Computed values

According to PET-OMat-S (machine-learned potential), Mn3Zn2Ga [P4/mmm] has a ΔEf of -0.04 eV atom⁻¹.
According to PBE+D3(BJ), TiMoS4 [P-6m2] has a ΔEf of -1.12 eV atom⁻¹.
According to MEAM (force field), Mn2FeCo [Pmm2] (-2% axial strain in the [001] direction) has a strain energy of 2.146 meV per atom and a uniaxial stress (tension positive) of -2.892 GPa.
At the PBEsol level, ZrWN2 [P-6m2] shows a density of 10.01 g cm⁻³, a mean distance to the closest neighbouring atom of 2.104 Å, an a of 3.644 Å, a c-axis length of 4.372 Å and an average Zr-site bond length (4 nearest neighbors) of 2.124 Å.
According to PET-OMat-S (machine-learned potential), MoFeSn [P63/mmc] (-1% biaxial strain in the (0001) plane) has a strain energy of 3.117 meV per atom and a mean in-plane stress σ∥ (positive = tensile) of -3.211 GPa.
According to PBE, Pb2LaIrO6 [R-3] (remark: doubtful) has a density of electronic states g(E) within roughly 0.2 eV on either side of the Fermi level of 0.546 states/eV per atom and a largest atomic spin magnetic moment of 0.761 Bohr magnetons.
At the CHGNet 0.3.0 (machine-learned potential) level, BaSrV2O6 [P-6m2] (remark: without LO-TO splitting) shows a maximum zone-center phonon frequency (no LO-TO splitting) of 659 cm^-1.
At the MACE-MPA-0 (machine-learned potential) level, lithium indium telluride [Fd-3m] shows a Hill shear modulus of 17.12 GPa, a polycrystalline Young's modulus (Hill) of 43.26 GPa, a largest normal-mode wavenumber at the simulation cell's Brillouin-zone center of 178.9 cm^-1, an energy relative to the ordered R-3m structure of -3.118 meV per atom, a polycrystalline Poisson's ratio ν (Hill average) of 0.264 and a polycrystalline longitudinal elastic wave velocity vl of 3.063 km s⁻¹.
At the rigid-ion Morse (force field) level, lithium scandate [P41212] shows a Hill shear modulus of 17.33 GPa, a polycrystalline Young's modulus (Hill) of 48.44 GPa, a stiffness matrix element C11 of 85.85 GPa, a stiffness matrix element C12 of 74.83 GPa, a stiffness matrix element C13 of 67.18 GPa and a stiffness matrix element C33 of 128.7 GPa.
At the revPBE level, Y6InC2Pb [P4/mmm] shows a total DOS at the Fermi energy of 0.324 states/eV per atom.
At the PET-OMAD-S+D3(BJ) (machine-learned potential) level, SnSiC2 [P63mc] ((0001) biaxial strain, ε = -2.4%) shows a strain energy of 18.81 meV per atom and a mean in-plane stress σ∥ (positive = tensile) of -10.37 GPa.
At the GW (G0W0 from LDA) level, ZnBe2N2 [P-3m1] shows a calculated direct gap Eg,dir of 5.076 eV.
According to r2SCAN, Al3InAs4 [P-43m] (on the lattice of InGa3As4) (remark: without LO-TO splitting) has a maximum zone-center phonon frequency (no LO-TO splitting) of 368 cm^-1.
At the PBE level, Ge2N2O [Cmc21] shows a directional harmonic mean hole mass ⟨1/mh*⟩⁻¹ of 1.522 m₀.
At the PBE level, Cu3Al4 [C2/m] shows an average volume per atom of 15.2 A^3/atom.
At the MACE-MPA-0+D3(BJ) (machine-learned potential) level, Pb2HfTiO6 [P4mm] shows a ΔEf of -2.65 eV atom⁻¹.